Computed values

We ran rev-vdW-DF2 on HCOOH adsorbed on Ru(0001) already carrying 5.9 CH3 adsorbates per square nanometre (in-plane cell area 1.02 nm²) and found that its minimum adsorbate–surface O–Ru distance is 2.21 Å, its d_max(O-C) within the adsorbate is 1.31 Å, its C-H bond length of the adsorbed species is 1.10 Å and its O-H bond length of the adsorbed species is 1.04 Å.